DFT results

Within optB88-vdW//rev-vdW-DF2, Al(CH<sub>3</sub>CH(CH<sub>2</sub>)CH<sub>3</sub>)2(Me-AMD) adsorbed on the Al/Ru-terminated RuAl(110) surface (Me-amd: N,N'-dimethylacetamidinate) (remark: the same calculation in rev-vdW-DF2 missed its lab check) is found to have an E<sub>ad</sub> (negative = bound) of -2.59 eV and a formation energy w.r.t. Al(s) + CH<sub>4</sub>(g) + NH<sub>3</sub>(g) + H<sub>2</sub>(g) of 5.51 eV.